Crystal & Symmetry & Theory & Remark & Total magnetic moment per atom [μ_B/atom] \\
\hline
Pb3Ni2O12P2 & C2/m, No. 12 & r²SCAN+U & the magnetic order is undecided & 0.00 \\
NaAgHg2F6 & R3 & r²SCAN+rVV10 & - & 0.00 \\